GaV6Si in No. 200, -1.5% biaxial strain in the (001) plane | PBE | density: 6.319 g cm⁻³ | mean NN distance: 2.384 Å | shortest Ga–X distance (X in the first shell): 2.646 Å | distance from Ga to its farthest first-shell neighbor: 2.687 Å | perpendicular strain ε⊥ along the (001) normal: 1.680 %
Cs2ClBr in No. 123 | PBE | density: 3.981 g cm⁻³ | mean NN distance: 3.704 Å | a-axis lattice constant: 4.297 Å | c-axis lattice parameter: 8.610 Å | average Cs-site bond length (14 nearest neighbors): 3.971 Å